4H-SiC (P6₃mc, No. 186), Cl–vacancy complex (Cl_C–V_Si), 4H polytype, charge 0, spin 1/2, on the hexagonal site of C and the quasi-cubic site of Si, about C1 symmetry, nucleus: C with 4 Si at 1.88 to 1.90 Å, 2.91 Å from the atom with the most spin by DD-PBE0 on HSE06 geometries => ¹³C Fermi contact term a 13.6 MHz, ¹³C anisotropic hyperfine parameter b (A∥ = a + 2b) 6.28 MHz, integrated spin magnetization in the atom's Voronoi volume 0.053 electrons